r2SCAN and r2SCAN+rVV10 predicts that triclinic TeSe in P1 has a largest electro-optic tensor element rij of 17.7 pm/V, a max. electro-optic FOM (n³r) of 1099 pm/V and a highest n³r normalized by the relative permittivity in the field direction of 47.4 pm/V.
DFT (r2SCAN) gives ilmenite-type zinc metatitanate a bandgap temperature coefficient dE_g/dT at room temperature of -0.61 meV/K, a zero-point motion correction to the bandgap of -588 meV, an Eg(300 K) − Eg(static lattice) of -674 meV, a change in band gap from 0 to 300 K of -86 meV and an isotropic average of the electronic dielectric tensor of 5.30.
DFT (r2SCAN) predicts that rhombohedral Li4SrP2 in R-3m has a strongest IR peak position of 276 1/cm, an absolute infrared intensity of the most intense band of 1343 km/mol, an infrared intensity sum of 3137 km/mol and a frequency of the highest polar LO mode of 475 1/cm.
r2SCAN and r2SCAN+rVV10 gives monoclinic Tl2Hg2PdCl8 in C2/m a static dielectric constant of 12.1.
DFT (r2SCAN) predicts that rhombohedral Bi3InS6 in R3m has a powder d_eff of 11.8 pm/V, a largest second-harmonic generation d coefficient for all-parallel polarisations of 17.1 pm/V and a Miller δ of 0.014 pm/V.
DFT (r2SCAN) gives K3Tb(PO4)2 in P21/m a F_vib including zero-point energy at 50 K of 75 meV per atom, a F_vib including zero-point energy at 100 K of 73 meV per atom, a F_vib including zero-point energy at 200 K of 62 meV per atom, a F_vib including zero-point energy at 298 K of 43 meV per atom, a F_vib including zero-point energy at 600 K of -48 meV per atom and a F_vib including zero-point energy at 1000 K of -222 meV per atom.
DFT (r2SCAN) predicts that tetragonal ZnIrTaO6 in P4_2nm has a F_vib including zero-point energy at 50 K of 67 meV per atom, a F_vib including zero-point energy at 100 K of 66 meV per atom, a F_vib including zero-point energy at 200 K of 57 meV per atom, a F_vib including zero-point energy at 298 K of 40 meV per atom, a F_vib including zero-point energy at 600 K of -46 meV per atom and a F_vib including zero-point energy at 1000 K of -216 meV per atom.
DFT (r2SCAN) gives monoclinic PtIn in C2/m (at 300 K) (remark: metallic, and in good metals electrons carry most of the heat; the lattice part leaves out scattering by electrons, so may be too high) a single-grain lattice thermal conductivity κl (a axis, 100 nm grain) of 0.99 W/mK, a grain-interior phonon thermal conductivity parallel to b at 100 nm grain size of 1.2 W/mK and a single-grain lattice thermal conductivity κl (c axis, 100 nm grain) of 0.87 W/mK.
r2SCAN and r2SCAN+rVV10 predicts that SrSnF4 in P4/nmm has an ε_inf of 3.08, a vibrational part of the static dielectric constant of 19.2, a refractive index of 1.76, a n_max − n_min of 0.128, a normal-incidence reflectivity from ε∞ of 0.075 and an αel of 8.99 Å³ per formula unit.
r2SCAN + SOC gives Bi6GeTe10 in R-3m (remark: The undoped crystal's own electrons and holes change the coefficient by 10 μV/K or more up to 10¹⁹ per cm³ at 300 K, up to 10²⁰ at 600 K and up to 10²⁰ at 900 K, and the second set's often at heavier doping and lower temperature too. Those values, of which some even have their sign reversed, hang on the gap, and on giving electrons and holes the same relaxation time. r2SCAN usually makes a gap too narrow. HSE06 gives these bands a gap of 0.02 eV) a S_undoped(300 K) with DOS scattering of -27 μV/K, a S_undoped(600 K) with DOS scattering of -58 μV/K and a S_undoped(900 K) with DOS scattering of -69 μV/K.
r2SCAN+rVV10 gives ZnIn4P4S in R3m a percentage change in lattice constant a for a volume change of 1% of 0.34 and a percentage change in lattice constant c for a volume change of 1% of 0.33.
DFT (r2SCAN) gives tetragonal Zr2FePdBi2 in I-42d a frequency of the highest polar LO mode of 267 1/cm.